Simulation summary

Task: estimate the r²SCAN result for Si diffusion along the Σ5 (210)[001] symmetric tilt grain boundary in fcc Rh (remark: this method missed its lab check).
Answer: Si_Rh–V_Rh pair migration barrier along [001] 1.16 eV, Si_Rh–V_Rh pair migration barrier along [1-20] 1.72 eV, Em of the Si interstitial/interstitialcy along [001] 1.42 eV and Em of the Si interstitial/interstitialcy along [1-20] 2.17 eV